First-principles data

| formula | space group | theory | result |
|---|---|---|---|
| Sc2PtSi2 | P4/mbm | r²SCAN | nearest neighbours (Si–Si) 2.40 Å; nearest neighbours (Pt–Si) 2.45 Å; nearest neighbours (Sc–Si) 2.73 Å |
| Al1 Ge1 Ta6 | #200 | r²SCAN | nearest neighbours (Ta–Ta) 2.57 Å; nearest neighbours (Ta–Al) 2.88 Å; nearest neighbours (Ta–Ge) 2.89 Å |
| Ga1 Mg3 Pd3 | #166 | r²SCAN | nearest neighbours (Mg–Pd) 2.67 Å; nearest neighbours (Pd–Ga) 2.67 Å |
| Ge6 Ir1 Y2 | #64 | r²SCAN | nearest neighbours (Ir–Ge) 2.39 Å; nearest neighbours (Ge–Ge) 2.44 Å; nearest neighbours (Y–Ge) 2.99 Å |